Simulation summary

We ran r²SCAN0 on CdMg₂O₃ [P-3m1] and found that its enthalpy of formation is -2.36 eV/atom. We ran r²SCAN, with independent particles on Sn₂Ni₂ZrSc [R3m] and found that its imaginary refractive index k of the film at 248 nm is 2.79 and its real part of the film's complex refractive index at 248 nm is 2.19. When HgAg₄Ge₂S₇ [Cc] is calculated with HSE06, the calculated band gap is 1.63 eV. We ran r²SCANh on GaSbO₄ (gallium antimonate) [Cmmm] and found that its static dielectric constant is 11.6. When the (211) surface plane of Al₃Zr₅ [I4/mcm] is calculated with r²SCAN, the surface energy γ is 1.86 J/m². We ran r²SCAN, with independent particles on Pt₂Ti [Immm] and found that its imaginary refractive index k of the film at 193 nm is 2.10 and its real part of the film's complex refractive index at 193 nm is 1.27. We ran r²SCAN on the (110) surface plane of MgP₂ [I4₁22] and found that its surface energy γ is 1.00 J/m². When AlCu₂BSe₄ [I-4] (gap: HSE06, wavelength: 800, thickness: 500) is calculated with an independent-particle absorption spectrum (r²SCAN, shifted to HSE06's gap), the calculated absorption onset relative to the band gap is 0.15 eV, the refractive index at 800 nm is 2.75 and the birefringence at a wavelength of 800 nm is 0.012. When YTlTe₂ [R-3m] is calculated with r²SCAN+rVV10, the bulk elastic modulus is 36 GPa. We ran HSEsol on α-NaFeO2-type HfSrN₂ [R-3m] and found that its magnetization M is 0.00 μ_B/atom. When SnHgTl₂Te₄ [I-42m] is calculated with perturbation theory (r²SCAN), the high-frequency dielectric constant ε_∞ used in the AMSET calculation is 13.6. We ran r²SCAN on Ti₅C₄O [R-3m] and found that its modulus of rigidity (G) is 171 GPa and its modulus of elasticity is 417 GPa. When SnPb₂Au [I-42m] is calculated with the Boltzmann equation for a metal (r²SCAN, scaled by Ziman's formula, with PBEsol's spin-orbit correction), the phonon contribution to the resistivity at 77 K from Ziman's formula with the r2SCAN functional and any spin-orbit coupling (SOC) correction is 31.09 micro-ohm cm. When delafossite CuInO2 [R-3m] is calculated with Kwant, on bands from HSE06 with spin-orbit coupling (remark: or less, for an indirect gap, without phonons), the forward-bias peak tunneling current is -6 log₁₀ of A/cm² and the tunneling current density at 0.3 V reverse bias is -6 log₁₀ of A/cm². When VNbO₅ [Pnma] is calculated with HSE06, the calculated minimum direct energy gap is 3.31 eV and the calculated band gap with SOC is 3.27 eV. When CrTa₇ [R-3m] is calculated with r²SCAN, the enthalpy of formation is 0.06 eV/atom. We ran r²SCAN on RhLi₃H₄ [Cmcm] and found that its bulk elastic modulus is 42 GPa. We ran AMSET without the carriers' screening of phonons (r²SCAN's bands fitted to HSE06's, with spin-orbit coupling) on aragonite CaCO3 [Pnma] and found that its ratio of POP to total scattering rate for electrons in the pristine crystal at T = 600 K is 99 %, its ratio of the maximum n-type power factor along the best axis to the worst-axis power factor at the same carrier concentration (AMSET, 600 K) is 1.6, its maximum n-type power factor along the best axis at 600 K (AMSET) is 1.3 μW/(cm K²), its n-type electrical conductivity from AMSET at a carrier density of 10¹⁹ cm⁻³ and T = 600 K is 3 S/cm and its electron drift mobility μ computed using AMSET at a carrier density of 10¹⁹ cm⁻³ and 600 K is 2 cm²/(V s). When geikielite (MgTiO3) [R-3] is calculated with r²SCANh, the calculated band gap is 5.02 eV. In the lab, MgTiO3 (R-3) shows a band gap of 3.7 eV (298 K). We ran r²SCAN+U on WZrO₄ [P2/c] and found that its wavenumber of the softest optical phonon is 129 1/cm. We ran r²SCAN+rVV10 on 1T-zirconium(IV) sulfide [P-3m1] and found that its V/N is 22.9 Å³/atom. When WHoC₂ [Pnma] is calculated with r²SCAN, from the Fermi surface, the mean free-carrier plasma frequency ω_pl is 3.30 eV. We ran fully quasi-harmonic phonons in HSE06 (with r²SCAN's k-mesh correction) on Al₂AsP [P-4m2] and found that its average linear thermal expansion coefficient at room temperature (HSE06, full QHA) is 3.7 10⁻⁶/K. We ran revTPSS on Al₂Co₃Fe [P4/mmm] and found that its magnetization M is 0.85 μ_B/atom.